Calculated properties

Task: estimate the r2SCAN result for AuZn2 (Fd-3m, No. 227).
Answer: volumetric mass density 12.19 g/cc, cohesion energy 2.20 eV per atom and density of states at the Fermi level 0.161 per eV per atom